First-principles data

crystal, space group, system, theory, result
CrB-type NiB, -, (100) plane strained biaxially by -1.2%, GGA-PBEsol, longest B–neighbour distance in the first coordination sphere 1.770 Å; out-of-plane strain ε⊥ for the (100) orientation 1.482 %
CrB-type NbB, Cmcm, -1% uniaxial strain along [010], GGA-PBEsol, longest B–neighbour distance in the first coordination sphere 1.879 Å; average transverse strain 0.191 %